First-principles data

GGA-PBEsol predicts that MgCdZn2S4 (space group Cm, #8) has a mean electron effective mass of 0.17 electron masses.